crystal; space group; case; theory; remark; result
ordered Mg0.25Cd0.25Zn0.5S; R3m; uniaxial ε_[11-20] = -3.6%, ε_⊥ = 0; r2SCAN; -; "E_strain 9.324 meV per atom; longitudinal stress in uniaxial tension (+) or compression (−) -3.910 GPa"
PbSnSSe; P2/m; +1.6% (010) biaxial strain, out-of-plane dimension fixed; MACE-MPA-0 (machine-learned potential); -; lowest ω_opt(Γ) (< 0 if imaginary) -92.74 cm^-1
SrNiSn2Ge; I4mm; -; PBEsol; -; enthalpy of formation -0.5 eV/atom
BAlNAs; R3m; -; HSE06; -; enthalpy of formation -0.2 eV/atom
VCuAl2; P4/mmm; on the lattice of VPtAl2; r2SCAN; -; bulk resistivity at room temperature 11 μΩ-cm
ordered WIn0.5Ga0.5O4; Imm2; -; AM05; -; average DOS within approximately ±0.4 eV of the Fermi level 0.446 states/eV per atom
NbVWSi6; Fmm2; -; PET-MAD-S 1.6 (machine-learned potential); -; bulk modulus K 176 GPa
CdI2-type silicon(IV) sulfide; -; -1% [11-20] uniaxial strain; HSE06+D3; -; lowest ω_opt(Γ) (< 0 if imaginary) 241.4 cm^-1
NbCu5; Cmmm; -; r2SCAN; -; enthalpy of formation 0.1 eV/atom
Sr2PtRh3; R-3m; -; HSE06; -; "average DOS within approximately ±0.2 eV of the Fermi level 0.524 states/eV per atom; Hill shear modulus 55.07 GPa; Young's modulus E in the Hill approximation 143.5 GPa; second-order elastic constant C11 196.0 GPa; second-order elastic constant C12 84.24 GPa; second-order elastic constant C13 83.25 GPa"
TiSn2Se6; P-31m; -; LDA; "doubtful: it relaxed to a cell whose proportions differ from the given one's by over 8%; without LO-TO splitting"; highest-frequency Γ mode without LO–TO splitting 259 cm^-1
ordered Mg0.25Zn0.75S0.75Te0.25; P3m1; -; r²SCAN0; -; calculated lowest direct band-gap energy E_dir 2.442 eV